Simulation summary

PET-OMat-S (machine-learned potential) run on Co2Pd2Ni3 (Imm2, no. 44) finished: energy of formation = 0.04 eV per atom
r²SCAN+SOC run on RhPt3 (R-3m) (remark: doubtful: it includes the strain energy of another functional's geometry) finished: energy of formation = 0.00 eV per atom
MACE-MPA-0+D3(BJ) (machine-learned potential) run on gallium arsenate (C222_1, no. 20) finished: energy of formation = -1.66 eV per atom [observed: GaAsO4 (P3121): formation enthalpy -240.6 kcal/mol (298 K)]
MS2 run on MoW5Si2 (P-4m2, no. 115) finished: energy of formation = -0.07 eV per atom
GGA-PBEsol run on La4Cu4As3P (Imm2, no. 44) finished: energy of formation = -0.97 eV per atom
PET-OMAD-S (machine-learned potential) run on InGaAl6Sb8 (Cm, no. 8) finished: energy of formation = -0.10 eV per atom
r2SCAN meta-GGA run on Ta7NbC8 (R-3m, no. 166) finished: energy of formation = -0.74 eV per atom
r2SCAN meta-GGA run on In3Te (P4/mmm, no. 123) finished: energy of formation = -0.09 eV per atom